{"formula": "Hf4TaSb4", "sg": "No. 87", "xc": "PET-MAD-S 1.6 (machine-learned potential)", "cell volume per atom [Å3/atom]": 24.5}